Within PBEsol, scandium orthoaluminate in R-3 (R3 order with 36% unlike pairs) is found to have an energy relative to the ordered R3c structure of 68.50 meV atom⁻¹.